Relaxed structures from a DFT study of an adlayer of acac on Al-terminated Ni2Al3(10-11)

They can include metastable forms and reference structures, such as a clean host or a free molecule. Learned potentials proposed many of the starting structures, and made any amorphous part.

A slab (Al96C20H28Ni48O8), relaxed in rev-vdW-DF2 with the first 80 atoms held:
200
Lattice="14.4624 0 0 -5.5086 13.3723 0 0 0 27.5" pbc="T T F"
Al 3.022 0.398 6
Al 11.372 2.069 6
Al 5.26 3.741 6
Al -0.852 5.412 6
Al 7.498 7.084 6
Al 1.386 8.755 6
Al 9.737 10.427 6
Al 3.625 12.099 6
Al 5.679 1.039 6.108
Al 8.526 1.554 6.054
Al -0.432 2.711 6.108
Al 2.414 3.226 6.054
Al 7.918 4.382 6.108
Al 10.764 4.897 6.054
Al 1.806 6.054 6.108
Al 4.652 6.569 6.054
Al 10.156 7.725 6.108
Al -1.46 8.24 6.054
Al 4.044 9.397 6.108
Al 6.891 9.912 6.054
Al -2.068 11.068 6.108
Al 0.779 11.583 6.054
Al 6.283 12.74 6.108
Al -5.333 13.255 6.054
Ni 1.365 1.507 7.418
Ni 9.716 3.178 7.418
Ni 3.604 4.85 7.418
Ni -2.508 6.521 7.418
Ni 5.842 8.193 7.418
Ni -0.27 9.864 7.418
Ni 8.081 11.536 7.418
Ni 1.969 13.207 7.418
Ni 10.133 0.478 7.528
Ni 4.022 2.149 7.528
Ni 12.372 3.821 7.528
Ni 6.26 5.492 7.528
Ni 0.148 7.164 7.528
Ni 8.498 8.835 7.528
Ni 2.386 10.507 7.528
Ni -3.725 12.178 7.528
Al 5.819 0.945 8.839
Al -0.292 2.617 8.839
Al 8.058 4.288 8.839
Al 1.946 5.96 8.839
Al 10.296 7.631 8.839
Al 4.184 9.303 8.839
Al -1.928 10.974 8.839
Al 6.423 12.646 8.839
Al 2.973 0.43 8.892
Al 8.477 1.587 8.946
Al 11.324 2.102 8.892
Al 2.365 3.258 8.946
Al 5.212 3.773 8.892
Al 10.716 4.929 8.946
Al -0.9 5.445 8.892
Al 4.604 6.601 8.946
Al 7.45 7.116 8.892
Al -1.508 8.273 8.946
Al 1.338 8.788 8.892
Al 6.843 9.944 8.946
Al 9.689 10.459 8.892
Al 0.73 11.616 8.946
Al 3.577 12.131 8.892
Al -5.381 13.287 8.946
Ni 10.275 0.383 10.257
Ni 4.163 2.054 10.257
Ni 12.514 3.726 10.257
Ni 6.402 5.397 10.257
Ni 0.29 7.069 10.257
Ni 8.64 8.74 10.257
Ni 2.529 10.412 10.257
Ni -3.583 12.083 10.257
Ni 12.932 1.025 10.366
Ni 6.82 2.696 10.366
Ni 0.708 4.368 10.366
Ni 9.058 6.04 10.366
Ni 2.946 7.711 10.366
Ni -3.166 9.383 10.366
Ni 5.185 11.054 10.366
Ni -0.927 12.726 10.366
Al 5.811 0.968 11.709
Al 8.623 1.525 11.668
Al -0.348 2.642 11.742
Al 2.478 3.147 11.668
Al 8.013 4.329 11.742
Al 10.867 4.833 11.675
Al 1.922 5.959 11.709
Al 4.751 6.498 11.675
Al 10.289 7.654 11.709
Al -1.363 8.211 11.668
Al 4.13 9.329 11.742
Al 6.954 9.833 11.668
Al -1.972 11.016 11.742
Al 0.882 11.519 11.675
Al 6.399 12.645 11.709
Al -5.234 13.184 11.675
Al 2.922 0.458 11.751
Al 11.278 2.138 11.75
Al 5.161 3.799 11.761
Al -0.944 5.482 11.761
Al 7.399 7.144 11.75
Al 1.293 8.824 11.75
Al 9.638 10.485 11.761
Al 3.533 12.168 11.761
Ni 13.096 0.894 13.127
Ni 9.242 5.937 13.127
Ni 3.111 7.58 13.127
Ni -0.743 12.623 13.127
Ni 6.948 2.66 13.161
Ni 0.791 4.263 13.161
Ni 3.547 4.845 13.243
Ni -2.525 6.575 13.243
Ni -3.037 9.346 13.16
Ni 5.268 10.949 13.161
Ni 8.024 11.531 13.243
Ni 1.952 13.261 13.243
Ni 1.254 1.548 13.259
Ni 9.635 3.266 13.259
Ni 5.731 8.234 13.259
Ni -0.35 9.952 13.259
Al 3.153 0.593 14.4
Al 11.242 1.873 14.4
Al 7.63 7.279 14.4
Al 1.256 8.559 14.4
Al 5.751 0.973 14.461
Al 8.593 1.548 14.507
Al 2.445 3.165 14.507
Al 5.091 3.492 14.491
Al 10.886 4.872 14.543
Al -0.686 5.663 14.491
Al 1.894 6.012 14.461
Al 4.722 6.466 14.543
Al 10.228 7.659 14.461
Al -1.393 8.235 14.507
Al 6.921 9.852 14.507
Al 9.568 10.178 14.491
Al 0.9 11.558 14.543
Al 3.791 12.349 14.491
Al 6.371 12.698 14.461
Al -5.264 13.152 14.543
Al -0.396 2.653 14.658
Al 7.985 4.37 14.657
Al 4.081 9.339 14.657
Al -2 11.056 14.657
O 12.387 2.813 15.502
O 7.197 5.862 15.502
O 2.402 9.499 15.501
O -2.788 12.547 15.502
C 11.939 4.072 16.143
C 5.863 5.796 16.143
C 1.953 10.758 16.143
C -4.123 12.482 16.143
O 0.413 3.168 16.306
O 7.818 3.426 16.306
O 4.89 9.854 16.306
O -2.169 10.111 16.306
C 5.618 4.351 16.53
C -1.28 4.849 16.53
C -4.368 11.037 16.53
C 3.197 11.535 16.531
C 6.627 3.427 16.863
C -0.041 4.269 16.863
C -3.359 10.112 16.862
C 4.436 10.954 16.863
H 1.626 1.045 17.116
H 10.242 3.112 17.115
H 4.686 4.219 17.093
H -1.513 5.761 17.094
H 6.104 7.731 17.116
H 0.256 9.797 17.115
H 9.163 10.905 17.093
H 2.964 12.446 17.094
H 6.668 1.33 17.322
H 1.913 5.031 17.322
H 11.145 8.015 17.322
H 6.39 11.715 17.322
C 11.136 3.696 17.383
C 5.904 6.681 17.383
C 1.15 10.382 17.383
C -4.082 13.368 17.383
C 6.364 2.281 17.794
C 0.917 4.948 17.794
C -3.623 8.966 17.792
C 5.395 11.633 17.794
H 10.792 4.606 17.901
H 4.932 6.652 17.901
H 0.806 11.292 17.9
H -5.054 13.338 17.901
H 5.31 2.219 18.091
H 11.755 3.105 18.085
H 0.573 5.946 18.092
H 6.687 6.334 18.085
H 9.785 8.903 18.088
H 1.769 9.791 18.085
H 5.05 12.631 18.093
H -3.299 13.021 18.085
H 6.987 2.411 18.695
H 1.035 4.323 18.695
H -3.002 9.097 18.695
H 5.513 11.007 18.695

A slab (Al96C20H28Ni48O8), relaxed in rev-vdW-DF2 with the first 80 atoms held:
200
Lattice="14.4624 0 0 -5.5086 13.3723 0 0 0 27.5" pbc="T T F"
Al 3.022 0.398 6
Al 11.372 2.069 6
Al 5.26 3.741 6
Al -0.852 5.412 6
Al 7.498 7.084 6
Al 1.386 8.755 6
Al 9.737 10.427 6
Al 3.625 12.099 6
Al 5.679 1.039 6.108
Al 8.526 1.554 6.054
Al -0.432 2.711 6.108
Al 2.414 3.226 6.054
Al 7.918 4.382 6.108
Al 10.764 4.897 6.054
Al 1.806 6.054 6.108
Al 4.652 6.569 6.054
Al 10.156 7.725 6.108
Al -1.46 8.24 6.054
Al 4.044 9.397 6.108
Al 6.891 9.912 6.054
Al -2.068 11.068 6.108
Al 0.779 11.583 6.054
Al 6.283 12.74 6.108
Al -5.333 13.255 6.054
Ni 1.365 1.507 7.418
Ni 9.716 3.178 7.418
Ni 3.604 4.85 7.418
Ni -2.508 6.521 7.418
Ni 5.842 8.193 7.418
Ni -0.27 9.864 7.418
Ni 8.081 11.536 7.418
Ni 1.969 13.207 7.418
Ni 10.133 0.478 7.528
Ni 4.022 2.149 7.528
Ni 12.372 3.821 7.528
Ni 6.26 5.492 7.528
Ni 0.148 7.164 7.528
Ni 8.498 8.835 7.528
Ni 2.386 10.507 7.528
Ni -3.725 12.178 7.528
Al 5.819 0.945 8.839
Al -0.292 2.617 8.839
Al 8.058 4.288 8.839
Al 1.946 5.96 8.839
Al 10.296 7.631 8.839
Al 4.184 9.303 8.839
Al -1.928 10.974 8.839
Al 6.423 12.646 8.839
Al 2.973 0.43 8.892
Al 8.477 1.587 8.946
Al 11.324 2.102 8.892
Al 2.365 3.258 8.946
Al 5.212 3.773 8.892
Al 10.716 4.929 8.946
Al -0.9 5.445 8.892
Al 4.604 6.601 8.946
Al 7.45 7.116 8.892
Al -1.508 8.273 8.946
Al 1.338 8.788 8.892
Al 6.843 9.944 8.946
Al 9.689 10.459 8.892
Al 0.73 11.616 8.946
Al 3.577 12.131 8.892
Al -5.381 13.287 8.946
Ni 10.275 0.383 10.257
Ni 4.163 2.054 10.257
Ni 12.514 3.726 10.257
Ni 6.402 5.397 10.257
Ni 0.29 7.069 10.257
Ni 8.64 8.74 10.257
Ni 2.529 10.412 10.257
Ni -3.583 12.083 10.257
Ni 12.932 1.025 10.366
Ni 6.82 2.696 10.366
Ni 0.708 4.368 10.366
Ni 9.058 6.04 10.366
Ni 2.946 7.711 10.366
Ni -3.166 9.383 10.366
Ni 5.185 11.054 10.366
Ni -0.927 12.726 10.366
Al 2.501 3.169 11.628
Al 2.922 0.487 11.723
Al 5.783 0.957 11.711
Al 8.607 1.494 11.669
Al 8.029 4.308 11.735
Al 10.841 4.845 11.715
Al -0.961 5.474 11.743
Al 1.916 5.989 11.708
Al 4.742 6.534 11.654
Al -1.374 8.172 11.665
Al 4.134 9.337 11.748
Al 6.983 9.828 11.658
Al 9.646 10.474 11.748
Al -1.954 10.978 11.721
Al 0.871 11.509 11.672
Al 3.529 12.153 11.744
Al 6.407 12.667 11.701
Al -5.244 13.212 11.665
Al 11.273 2.144 11.772
Al -0.34 2.659 11.754
Al 5.169 3.801 11.756
Al 7.4 7.147 11.769
Al 10.248 7.674 11.773
Al 1.295 8.817 11.766
Ni 0.912 4.238 13.133
Ni 5.375 10.934 13.109
Ni -0.813 12.607 13.118
Ni 13.054 0.982 13.159
Ni 6.908 2.578 13.151
Ni 3.547 4.893 13.181
Ni 9.181 5.987 13.228
Ni 3.075 7.658 13.167
Ni -2.97 9.29 13.155
Ni -0.304 9.889 13.247
Ni 8.033 11.554 13.187
Ni 1.902 13.228 13.24
Ni 1.278 1.563 13.276
Ni 9.651 3.218 13.281
Ni -2.623 6.552 13.285
Ni 5.748 8.238 13.263
Al 2.79 0.131 14.38
Al 2.65 3.071 14.421
Al -0.723 5.553 14.377
Al 9.937 10.653 14.375
Al 3.796 12.283 14.386
Al 5.715 0.917 14.477
Al 8.57 1.49 14.499
Al 11.207 1.819 14.498
Al 5.309 3.853 14.464
Al 7.914 4.303 14.5
Al 1.878 5.966 14.466
Al 4.712 6.472 14.475
Al 7.329 6.896 14.5
Al -1.361 8.142 14.475
Al 1.252 8.527 14.494
Al 6.997 9.844 14.501
Al 0.886 11.491 14.532
Al 6.372 12.656 14.453
Al -5.324 13.171 14.492
Al -1.871 10.988 14.638
Al -0.342 2.65 14.681
Al 10.801 4.846 14.656
Al 10.231 7.75 14.699
Al 4.125 9.358 14.671
O -1.144 4.141 15.469
O 9.462 9.275 15.533
O 3.36 10.876 15.494
O 4.132 2.809 15.563
C 4.693 1.507 16.134
C 8.105 9.219 16.126
C 2.022 10.825 16.128
C 12.015 4.101 16.176
O -0.518 1.728 16.343
O 10 6.825 16.34
O 3.968 8.457 16.337
O -1.28 11.693 16.325
C 3.511 0.652 16.517
C 11.741 2.649 16.526
C 7.82 7.785 16.523
C 1.766 9.384 16.53
C -2.091 12.652 16.777
C 12.751 1.731 16.888
C 8.802 6.844 16.876
C 2.773 8.463 16.881
H 2.721 1.227 17.028
H 10.807 2.525 17.087
H 6.304 2.599 17.116
H 6.868 7.681 17.059
H 0.829 9.265 17.085
H 8.343 11.152 17.08
H 2.282 12.764 17.075
H -2.07 5.981 17.212
H -3.576 11.186 17.313
C 5.482 1.909 17.373
H 8.815 4.75 17.376
C 12.196 4.923 17.447
H 2.825 6.373 17.371
C 8.095 10.114 17.357
C 2.057 11.722 17.359
H 7.245 13.016 17.382
C -3.208 12.162 17.659
H -4.041 12.876 17.72
C 12.479 0.608 17.84
H 5.921 1.013 17.838
C 8.489 5.711 17.809
C 2.499 7.327 17.82
H 7.095 10.115 17.818
H 1.076 11.708 17.857
H -1.419 4.523 18.035
H 7.418 5.658 18.043
H 4.829 2.406 18.115
H 11.289 4.886 18.065
H 1.438 7.261 18.094
H 8.829 9.767 18.109
H 2.829 11.38 18.075
H 11.429 0.574 18.155
H 13.118 0.737 18.731
H 9.051 5.859 18.747
H 3.096 7.475 18.735
H -2.8 12.019 18.676

A slab (Al96C20H28Ni48O8), relaxed in rev-vdW-DF2 with the first 80 atoms held:
200
Lattice="14.4624 0 0 -5.5086 13.3723 0 0 0 27.5" pbc="T T F"
Al 3.022 0.398 6
Al 11.372 2.069 6
Al 5.26 3.741 6
Al -0.852 5.412 6
Al 7.498 7.084 6
Al 1.386 8.755 6
Al 9.737 10.427 6
Al 3.625 12.099 6
Al 5.679 1.039 6.108
Al 8.526 1.554 6.054
Al -0.432 2.711 6.108
Al 2.414 3.226 6.054
Al 7.918 4.382 6.108
Al 10.764 4.897 6.054
Al 1.806 6.054 6.108
Al 4.652 6.569 6.054
Al 10.156 7.725 6.108
Al -1.46 8.24 6.054
Al 4.044 9.397 6.108
Al 6.891 9.912 6.054
Al -2.068 11.068 6.108
Al 0.779 11.583 6.054
Al 6.283 12.74 6.108
Al -5.333 13.255 6.054
Ni 1.365 1.507 7.418
Ni 9.716 3.178 7.418
Ni 3.604 4.85 7.418
Ni -2.508 6.521 7.418
Ni 5.842 8.193 7.418
Ni -0.27 9.864 7.418
Ni 8.081 11.536 7.418
Ni 1.969 13.207 7.418
Ni 10.133 0.478 7.528
Ni 4.022 2.149 7.528
Ni 12.372 3.821 7.528
Ni 6.26 5.492 7.528
Ni 0.148 7.164 7.528
Ni 8.498 8.835 7.528
Ni 2.386 10.507 7.528
Ni -3.725 12.178 7.528
Al 5.819 0.945 8.839
Al -0.292 2.617 8.839
Al 8.058 4.288 8.839
Al 1.946 5.96 8.839
Al 10.296 7.631 8.839
Al 4.184 9.303 8.839
Al -1.928 10.974 8.839
Al 6.423 12.646 8.839
Al 2.973 0.43 8.892
Al 8.477 1.587 8.946
Al 11.324 2.102 8.892
Al 2.365 3.258 8.946
Al 5.212 3.773 8.892
Al 10.716 4.929 8.946
Al -0.9 5.445 8.892
Al 4.604 6.601 8.946
Al 7.45 7.116 8.892
Al -1.508 8.273 8.946
Al 1.338 8.788 8.892
Al 6.843 9.944 8.946
Al 9.689 10.459 8.892
Al 0.73 11.616 8.946
Al 3.577 12.131 8.892
Al -5.381 13.287 8.946
Ni 10.275 0.383 10.257
Ni 4.163 2.054 10.257
Ni 12.514 3.726 10.257
Ni 6.402 5.397 10.257
Ni 0.29 7.069 10.257
Ni 8.64 8.74 10.257
Ni 2.529 10.412 10.257
Ni -3.583 12.083 10.257
Ni 12.932 1.025 10.366
Ni 6.82 2.696 10.366
Ni 0.708 4.368 10.366
Ni 9.058 6.04 10.366
Ni 2.946 7.711 10.366
Ni -3.166 9.383 10.366
Ni 5.185 11.054 10.366
Ni -0.927 12.726 10.366
Al 8.615 1.484 11.65
Al 11.287 2.139 11.733
Al 2.481 3.147 11.703
Al 5.151 3.798 11.725
Al 8.043 4.305 11.703
Al 10.879 4.848 11.672
Al 1.913 5.971 11.714
Al 4.748 6.521 11.666
Al 10.24 7.653 11.747
Al -1.352 8.193 11.682
Al 4.149 9.336 11.738
Al 6.976 9.843 11.678
Al 9.629 10.487 11.744
Al 0.866 11.531 11.723
Al 6.379 12.659 11.717
Al -5.233 13.212 11.651
Al 2.946 0.459 11.837
Al 5.747 0.978 11.772
Al -0.349 2.651 11.759
Al -0.955 5.483 11.785
Al 7.417 7.143 11.766
Al 1.305 8.837 11.78
Al -1.932 11.01 11.754
Al 3.511 12.157 11.751
Ni -3.053 9.303 12.992
Ni 13.06 0.908 13.073
Ni 6.996 2.613 13.074
Ni 9.226 5.903 13.125
Ni 3.079 7.633 13.127
Ni 9.685 3.207 13.207
Ni 0.791 4.27 13.197
Ni 3.541 4.881 13.212
Ni 5.339 10.94 13.185
Ni 8.008 11.58 13.184
Ni 1.848 13.301 13.25
Ni 1.273 1.579 13.283
Ni -2.586 6.617 13.269
Ni 5.81 8.233 13.266
Ni -0.302 9.917 13.261
Ni -0.749 12.624 13.294
Al 5.425 3.932 14.337
Al 11.267 1.852 14.369
Al 7.396 6.867 14.432
Al 9.892 10.712 14.398
Al 3.732 12.291 14.395
Al 8.613 1.517 14.471
Al 8.011 4.306 14.489
Al 10.877 4.851 14.507
Al -0.692 5.762 14.519
Al 1.925 6.005 14.48
Al 4.724 6.499 14.499
Al 1.188 8.49 14.506
Al 4.135 9.296 14.524
Al 6.373 12.68 14.532
Al -5.316 13.222 14.47
Al 2.836 0.087 14.576
Al 2.44 3.188 14.613
Al -1.519 8.31 14.615
Al 7.083 9.876 14.561
Al 5.741 0.995 14.71
Al -0.396 2.662 14.685
Al 10.216 7.702 14.658
Al -2.009 10.858 14.65
Al 0.889 11.46 14.747
O 4.924 2.527 15.383
O 12.376 2.803 15.489
O 8.537 7.779 15.527
O 2.627 11.294 15.468
O -2.268 9.431 15.971
C 3.638 2.5 16.12
C 11.892 4.056 16.114
C 8.287 9.126 16.115
C 3.119 10.048 16.115
C 9.691 9.795 16.195
O 0.372 3.207 16.34
C -3.612 8.793 16.289
O 5.597 0.293 16.476
C 3.345 1.034 16.471
C -1.355 4.856 16.526
C 1.896 9.209 16.481
O 0.247 10.911 16.452
C -0.117 4.298 16.885
C 4.426 0.278 17.024
H 2.19 8.31 17.04
C 0.734 9.844 16.997
H 9.689 10.541 17.019
H 2.42 0.961 17.061
H 10.19 3.075 17.052
H -1.624 5.752 17.096
H 4.762 11.086 17.099
H 4.035 4.381 17.154
C 11.069 3.675 17.338
H 6.618 8.408 17.309
C 3.86 3.316 17.386
H 1.749 5.26 17.368
C 7.574 8.943 17.443
C 3.889 10.464 17.361
C 11.014 8.133 17.645
H -2.548 7.498 17.683
H 10.705 4.583 17.845
C 0.786 5.011 17.846
H 4.743 2.941 17.936
H 10.144 7.494 17.862
H 4.259 9.574 17.894
H 7.35 9.929 17.88
H 2.983 3.244 18.042
H 3.245 11.045 18.047
H -1.998 11.964 17.97
H 11.675 3.09 18.054
H -1.077 9.524 18.107
H 0.325 5.927 18.233
H 0.111 8.177 18.203
H 8.184 8.377 18.17
C -0.014 9.268 18.16
C -1.289 12.772 18.22
H -3.368 8.881 18.459
H -0.343 12.321 18.537
H 1.007 4.339 18.692
H -1.735 13.355 19.041
H 0.416 9.681 19.089

A slab (Al96C25H35Ni48O10), relaxed in rev-vdW-DF2 with the first 80 atoms held:
214
Lattice="14.4624 0 0 -5.5086 13.3723 0 0 0 27.5" pbc="T T F"
Al 3.022 0.398 6
Al 11.372 2.069 6
Al 5.26 3.741 6
Al -0.852 5.412 6
Al 7.498 7.084 6
Al 1.386 8.755 6
Al 9.737 10.427 6
Al 3.625 12.099 6
Al 5.679 1.039 6.108
Al 8.526 1.554 6.054
Al -0.432 2.711 6.108
Al 2.414 3.226 6.054
Al 7.918 4.382 6.108
Al 10.764 4.897 6.054
Al 1.806 6.054 6.108
Al 4.652 6.569 6.054
Al 10.156 7.725 6.108
Al -1.46 8.24 6.054
Al 4.044 9.397 6.108
Al 6.891 9.912 6.054
Al -2.068 11.068 6.108
Al 0.779 11.583 6.054
Al 6.283 12.74 6.108
Al -5.333 13.255 6.054
Ni 1.365 1.507 7.418
Ni 9.716 3.178 7.418
Ni 3.604 4.85 7.418
Ni -2.508 6.521 7.418
Ni 5.842 8.193 7.418
Ni -0.27 9.864 7.418
Ni 8.081 11.536 7.418
Ni 1.969 13.207 7.418
Ni 10.133 0.478 7.528
Ni 4.022 2.149 7.528
Ni 12.372 3.821 7.528
Ni 6.26 5.492 7.528
Ni 0.148 7.164 7.528
Ni 8.498 8.835 7.528
Ni 2.386 10.507 7.528
Ni -3.725 12.178 7.528
Al 5.819 0.945 8.839
Al -0.292 2.617 8.839
Al 8.058 4.288 8.839
Al 1.946 5.96 8.839
Al 10.296 7.631 8.839
Al 4.184 9.303 8.839
Al -1.928 10.974 8.839
Al 6.423 12.646 8.839
Al 2.973 0.43 8.892
Al 8.477 1.587 8.946
Al 11.324 2.102 8.892
Al 2.365 3.258 8.946
Al 5.212 3.773 8.892
Al 10.716 4.929 8.946
Al -0.9 5.445 8.892
Al 4.604 6.601 8.946
Al 7.45 7.116 8.892
Al -1.508 8.273 8.946
Al 1.338 8.788 8.892
Al 6.843 9.944 8.946
Al 9.689 10.459 8.892
Al 0.73 11.616 8.946
Al 3.577 12.131 8.892
Al -5.381 13.287 8.946
Ni 10.275 0.383 10.257
Ni 4.163 2.054 10.257
Ni 12.514 3.726 10.257
Ni 6.402 5.397 10.257
Ni 0.29 7.069 10.257
Ni 8.64 8.74 10.257
Ni 2.529 10.412 10.257
Ni -3.583 12.083 10.257
Ni 12.932 1.025 10.366
Ni 6.82 2.696 10.366
Ni 0.708 4.368 10.366
Ni 9.058 6.04 10.366
Ni 2.946 7.711 10.366
Ni -3.166 9.383 10.366
Ni 5.185 11.054 10.366
Ni -0.927 12.726 10.366
Al 8.622 1.487 11.675
Al 11.275 2.147 11.732
Al 2.477 3.147 11.694
Al 5.146 3.792 11.707
Al 8.048 4.296 11.711
Al 10.863 4.839 11.684
Al 1.91 5.975 11.71
Al 4.748 6.521 11.662
Al 7.41 7.153 11.739
Al -1.352 8.194 11.685
Al 4.148 9.338 11.729
Al 6.978 9.854 11.669
Al 9.628 10.489 11.745
Al 0.872 11.544 11.73
Al 3.505 12.161 11.74
Al 6.373 12.665 11.717
Al -5.233 13.216 11.651
Al 2.95 0.463 11.835
Al 5.763 0.982 11.78
Al -0.353 2.654 11.756
Al -0.964 5.481 11.783
Al 10.232 7.648 11.758
Al 1.308 8.841 11.781
Al -1.929 11.009 11.752
Ni -3.055 9.303 12.991
Ni 13.053 0.915 13.061
Ni 7.025 2.611 13.123
Ni 3.091 7.626 13.129
Ni 9.65 3.196 13.241
Ni 0.794 4.276 13.184
Ni 3.536 4.879 13.185
Ni 9.209 5.897 13.153
Ni 5.807 8.255 13.235
Ni 5.339 10.942 13.167
Ni 8.004 11.592 13.181
Ni 1.27 1.581 13.278
Ni -2.59 6.616 13.272
Ni -0.295 9.925 13.267
Ni -0.755 12.625 13.291
Ni 1.865 13.317 13.272
Al 5.398 3.909 14.295
Al 11.267 1.877 14.36
Al 7.399 6.932 14.382
Al 9.893 10.73 14.393
Al 3.728 12.274 14.37
Al 10.878 4.838 14.512
Al -0.679 5.774 14.508
Al 1.94 6.003 14.475
Al 4.766 6.477 14.486
Al 1.188 8.485 14.503
Al 4.14 9.293 14.509
Al 7.077 9.891 14.549
Al 6.351 12.698 14.527
Al -5.338 13.237 14.476
Al 2.819 0.083 14.565
Al 8.59 1.515 14.643
Al 2.445 3.197 14.596
Al 8.02 4.322 14.577
Al -1.521 8.313 14.613
Al -2.006 10.862 14.647
Al 5.717 0.998 14.697
Al -0.377 2.675 14.682
Al 10.204 7.694 14.669
Al 0.911 11.475 14.755
O 4.919 2.536 15.398
O 12.403 2.825 15.467
O 8.519 7.796 15.544
O 2.652 11.288 15.492
O -2.273 9.433 15.97
C 3.621 2.51 16.116
C 11.925 4.072 16.114
C 8.282 9.157 16.109
C 3.136 10.026 16.111
C 9.691 9.814 16.188
O 0.396 3.229 16.339
C -3.621 8.805 16.287
O 8.394 1.531 16.446
O 8.09 4.329 16.392
O 5.553 0.278 16.464
C 3.314 1.049 16.466
C -1.322 4.884 16.504
C 1.909 9.197 16.482
O 0.271 10.912 16.46
C -0.087 4.327 16.875
C 4.376 0.267 17.004
H 2.382 0.981 17.045
H 2.196 8.293 17.037
C 0.752 9.838 16.998
H 9.694 10.562 17.01
H 10.297 3.027 17.099
H -1.595 5.782 17.069
H 4.781 11.05 17.106
H 4.013 4.385 17.161
H 6.618 8.469 17.331
C 3.828 3.32 17.389
C 11.153 3.664 17.362
H 1.779 5.289 17.361
C 7.569 9.019 17.442
C 3.929 10.395 17.358
C 7.621 4.14 17.58
C 10.998 8.148 17.646
C 8.016 1.672 17.665
H 6.306 5.805 17.66
H -2.572 7.501 17.688
C 0.812 5.046 17.835
H 4.334 9.484 17.828
H 7.333 10.022 17.834
H 10.761 4.557 17.876
H 10.121 7.519 17.863
H -2.001 11.875 17.853
H 4.699 2.933 17.95
H 2.938 3.252 18.029
H 2.019 13.003 18
H 11.808 3.113 18.062
H -1.075 9.482 18.07
H 3.296 10.916 18.098
C 7.594 2.894 18.215
H 0.349 5.968 18.206
H 0.155 8.179 18.233
H 8.185 8.5 18.198
C -0.006 9.264 18.156
C -1.366 12.721 18.168
C 7.116 5.367 18.274
H 7.912 6.126 18.315
C 8.082 0.434 18.508
H -3.377 8.898 18.458
H -0.419 12.313 18.537
H 9.133 0.107 18.58
H 1.024 4.385 18.691
H -1.899 13.253 18.97
H 0.383 9.717 19.085
H 7.249 2.875 19.248
H 6.743 5.163 19.285
H 7.683 0.591 19.518
